{"formula": "RbAg₃Cd₄F₁₂", "sg": "Im3̄", "xc": "DFT-r2SCAN", "cell volume per atom [Å^3/atom]": 15.4}
{"formula": "Cu₃Ti₃S₈", "sg": "R3̄m", "xc": "DFT-r2SCAN", "cell volume per atom [Å^3/atom]": 17.7}